Simulation summary

DD-r²SCAN gives a S–Zr defect pair (SO–ZrSi) in alpha-quartz O₂Si (lowest formation energy configuration for each q) (remark: the supercell may bias an open shell's anisotropy; not checked against measurements) a P_min (q = +1, EF at VBM), lowest principal value of the elastic dipole tensor Pij (P > 0 for expansion) of -1.2 eV, an elastic dipole tensor, middle principal component, q = +1, EF at VBM, positive if the defect expands the lattice of 5.0 eV and a P_max(q = +1, EF = E_VBM), largest eigenvalue of the elastic dipole tensor (positive = expansion) of 14.8 eV.
HSE06 predicts that interstitial C near the interface of amorphous Al2O3 on amorphous InGaZn4O7 (1.3 Å into the amorphous Al2O3 from interface 2, bonded to 2 O + 1 Zn at charge +2, bonded to 1 Al + 1 In + 2 O at charge 0) (remark: one site in one model; one charge is only metastable; includes a wider rearrangement of the stack; not converged with the cell's size; this method missed its lab check) has a thermodynamic transition level ε(+1/0) relative to the valence band maximum of amorphous InGaZn₄O₇ of 2.50 eV, a separation between the amorphous InGaZn₄O₇ conduction-band edge and the +1/0 trap level, EC − Et of -0.03 eV, a thermodynamic transition level ε(+1/0) relative to the valence band maximum of amorphous Al₂O₃ of 2.53 eV and a separation between the amorphous Al₂O₃ conduction-band edge and the +1/0 trap level, EC − Et of 2.91 eV.
PBEsol on r²SCAN geometries gives a substitutional Ga impurity at the Mo site (GaMo) in CMo [P6̄m2, No. 187] (remark: not checked against measurements) a solution energy of Ga relative to bulk Ga and bulk Mo of 4.21 eV.
DD-PBE0 on HSE06 geometries gives a Ga–N defect pair (GaSn–NO) in rutile O₂Sn (charge -1, spin 1/2, about C2v symmetry, nucleus: Sn with 6 O at 2.04 to 2.07 Å, 4.76 Å from the atom with the most spin) a local spin population from Voronoi analysis of -0.001 electrons.
rev-vdW-DF2 gives the band of the symmetric Ti-O stretch of O bonded to three Ru and Ti (mixed with the Ru-O stretch of O bonded to three Ru and Ti; one mode per cell) at the reacting site after the step TiCl4 → TiCl3* + Cl* on Ru(0001), with a quarter layer of O in hcp hollows (2×2) (cell area 1.0 nm²) (remark: such values missed their lab check in r2SCAN+rVV10; the product may have lower forms) a harmonic vibrational wavenumber ν̃ of 592 cm⁻¹.
transition-state theory on HSE06//r²SCAN+rVV10 with r²SCAN+rVV10's prefactor predicts that an isolated V adatom on a 1T-HfS₂ monolayer (remark: the same calculation in r2SCAN+rVV10 missed its lab check on barriers; the program warned about an electronic state; may depend on the cell and k-mesh) has a single-path hopping rate in the most favourable direction at 25 °C of 2100 s⁻¹, a single-path hopping rate in the most favourable direction at 100 °C of 170000 s⁻¹, a single-path hopping rate in the most favourable direction at 250 °C of 2.6e+07 s⁻¹ and a single-path hopping rate in the most favourable direction at 400 °C of 4.2e+08 s⁻¹.
ωB97X-V gives an intermediate of the gas-phase ligand exchange WOF4 + Al(C2H5)3 → WO(C2H5)F3 + Al(C2H5)2F (singlet, with both the old and the new bonds) an interatomic distance R(W-F) for the bond cleaved during the reaction of 2.01 angstrom, a W–F Mayer BO (bond cleaved in the reaction) of 0.55, an interatomic distance R(Al-C) for the bond cleaved during the reaction of 2.11 angstrom, an Al–C Mayer BO (bond cleaved in the reaction) of 0.62, a W-C bond distance (bond that forms during the reaction) of 2.54 angstrom and a W-C MBO (bond formed on reaction) of 0.42.
r2SCAN predicts that a N–N defect pair (NO–NO) in rhombohedral perovskite AlLaO₃ (charge state 0) (remark: such values missed their lab check, which had only other elements) has an initial-state Al 2p core-level binding energy shift relative to the pristine crystal for an atom 1.7 Å from the defect center of -0.66 eV, a La 3d binding energy shift from the defect-free crystal in the initial-state approximation, for one atom 2.3 Å from the defect centre (lower value of 2 site types at this distance) of -0.98 eV, an initial-state La 3d core-level binding energy shift relative to the pristine crystal for an atom 2.3 Å from the defect center (higher value of 2 inequivalent site types at that distance) of -0.68 eV, an initial-state Al 2p core-level binding energy shift relative to the pristine crystal for an atom 2.8 Å from the defect center of 0.15 eV, an initial-state Al 2p core-level binding energy shift relative to the pristine crystal for an atom 3.1 Å from the defect center of 0.30 eV and an initial-state La 3d core-level binding energy shift relative to the pristine crystal for an atom 3.4 Å from the defect center of 0.07 eV.
HSE06 at r²SCAN's lattice predicts that N on O's site next to Si on Y's site in cubic Y2O3 [Ia-3] (charge 0, C1 symmetry, local vibrational mode: the highest of 4, mainly a stretch of Si-N) (remark: its lab check passed, but had no case like this) has an ω_harm of 797 cm⁻¹.
ωB97M-V/SMD//B3LYP-D4 with 12 explicit outer waters gives aqueous [Zr(HPO4)(OH)(H2O)4]⁺ (pentagonal bipyramidal, singlet, ligand bound by 2 phosphoryl O, protonated at phosphoryl O; ligand, in any protonation state: phosphate) a total IAO charge of the explicit outer hydration shell of 0.42 e.
RPBE gives a germanium dangling bond back-bonded to three germanium atoms near the interface of GeO₂ with Ge(001) (1.5 Å into the Ge from interface 2, total charge 0, reaction: Ge-H + H2O → Ge-OH + H2) (remark: one path at one site in one model; the products have a lower arrangement; not checked against measurements) a reverse barrier of 1.25 eV and an EFS − EIS of 0.43 eV.
PBEsol predicts that an α-In₂Se₃-type monolayer of AlInSSe₂ with Se-Al-S-In-Se stacking from the bottom (relaxed from polar initial positions, fourfold metal on the lower side, sixfold on the upper) (remark: not checked against measurements) has an Ev vs. top-surface vacuum level of -6.111 eV and a CBM energy referenced to the top-surface vacuum level of -4.996 eV.
RPBE predicts that one Ag adatom on a θ-TaN(0001) slab whose next N layer is wholly NH (remark: the same calculation in r2SCAN+rVV10 missed its lab check on barriers; the search for paths was incomplete; an idealized termination) has an activation energy for adatom hopping along the easiest direction of 0.001 eV.
LAK on r²SCAN geometries predicts that an O atom (bonded to 2 Ga and 1 Zn; 3.13 Å from the defect) at an O vacancy holding one H (charge -1; as H on metal; the missing O was bonded to 2 Ga and 1 Zn; nearest metals Ga at 1.4 Å, Zn at 1.8 Å, Ga at 2.2 Å, Ga at 3.1 Å and Ga at 3.2 Å) in amorphous oxide of Ga and Zn in the atomic ratio 2:1 (remark: such values missed their lab check; a learned potential made the glass; metals trap two of the electrons) has a ¹⁷O QCC (C_Q) of 3.93 MHz.
r²SCAN+rVV10 predicts that a single adatom of Ti at a step of type A (square microfacet) on Os(0001) (remark: this method missed its lab check on barriers) has an activation energy for adatom hopping on the upper terrace of 0.410 eV, a ledge diffusion barrier, hopping at the foot of the step of 0.831 eV, an Ehrlich–Schwoebel barrier for hopping (step-descent saddle energy minus terrace saddle energy) of 0.619 eV and an Ehrlich-Schwoebel (ES) barrier, exchange mechanism, as descent saddle minus terrace saddle of 0.927 eV.
r²SCAN+rVV10 predicts that the etch step (*N)2Si(OH)2 + H2O(g) + H2O(g) → (*N)Si(OH)3 + *NH + H2O(g) (H2O breaking the Si-N back bond, with a second H2O as the proton's relay; once the site has reacted with 1 H2O) on β-Si₃N₄(101̄0) with NH₂ and NH coverages of 4.5 and 4.5 nm⁻² (1.32 nm² surface cell) (remark: not checked against measurements; a better way to the gas may need less) has an energy required to desorb the volatile reaction product of 0.50 eV.